Simulation summary

With PBEsol ΔSCF on r2SCAN+rVV10 geometries, we obtain for a surface O atom (bonded to 2 Hf, and to Hf of the adsorbate; level with the adsorbate-free surface's top heavy atom; one of 2 alike) beside intact adsorbed Hf(NMe2)4 on bare monoclinic HfO2(001) (coverage 0.95 per nm²) (remark: its lab check passed, but had no case like this; the surface is metastable, as it has a lower form; partly dissociated, with a bond stretched by over 18%; includes a rearrangement of the slab) a core-level O 1s binding energy (from the vacuum level of the adsorbate-free surface, calibrated to one measured line) of 535.75 eV and a core-level O 1s binding-energy shift (relative to the substrate's own line) of -0.43 eV.

Calculations on a surface O atom (bonded to 4 La; 3.4 Å below the adsorbate-free surface's top heavy atom) beside reacted SiCl4 (split into Cl3Si (on O) and Cl (on La)) on hydroxylated hexagonal La$_{2}$O$_{3}$(0001) with a surface OH concentration of 10.0 × 10¹⁴ cm⁻² (coverage = 0.83/nm2) with HSE06 ΔSCF on r2SCAN+rVV10 geometries (remark: its lab check passed, but had no case like this; one of several forms of this termination; the surface is metastable, as it has a lower form; other products may be lower; a little less sure, as it converged slowly) yield a core-level O 1s binding energy (from the vacuum level of the adsorbate-free surface, calibrated to one measured line) of 531.50 eV.

Calculations on an O atom (in C3H9O3Ti; bonded to C and Ti; one of 2 alike) of the adsorbed product of the step O-H* + Ti(OMe)4 → O-Ti(OMe)3* + MeOH on hydroxylated anatase TiO2(001), with 4.7 terminal OH per nm² (coverage 0.78 per nm²) with HSE06 ΔSCF on r2SCAN+rVV10 geometries (remark: its lab check passed, but had no case like this; the real surface's full reconstruction is left out; the product may have lower forms) yield a core-level O 1s binding energy (from the vacuum level of the adsorbate-free surface, calibrated to one measured line) of 537.06 eV and a core-level O 1s binding-energy shift (relative to the substrate's own line) of 1.30 eV.